| Crystal | Space group | Method | Remark | Mixing energy relative to OsAlO4 and OsInO4 in the P21/c structure [meV per atom] |
|---|---|---|---|---|
| InAlOs2O8 | #2 | SCAN | doubtful: it includes the strain energy of another functional's geometry | 15.96 |